Q: What does EAM (force field) give for Au₇Ni₂ (P3̄1m)?
A: The V/N is 15.8 Å³ per atom.

Task: estimate the HSE06 hybrid DFT result for K3TaSe4 (I-42m).
Answer: effective mass of electrons 1.01 m_0

Task: estimate the HSE06 hybrid DFT result for BaPb₆ (Cmcm).
Answer: V/N 37.1 Å³ per atom

Q: What does mBJ give for K₂GeF₆ (P3̄m1) (under biaxial strain of +2.4% in the (0001) plane, other dimensions fixed)?
A: The computed E_g (direct) is 9.337 eV.